Calculated properties

Compound; System; Method; Mean strain-clamped static permittivity, electronic plus ionic; ε11^S (static, a = long axis); εb at fixed strain (static); κ along the polar axis c (static, fixed strain)
Pca21-phase ZrO₂ doped with 6.25% Gd and 6.25% Ga (cation-site basis) and containing 3.12% compensating O vacancies (O-site basis); 0 GPa, Zr₂₈Gd₂Ga₂O₆₂ quasirandom supercell, single configuration; DFT-PBEsol; 29.4; 22.6; 27.2; 38.4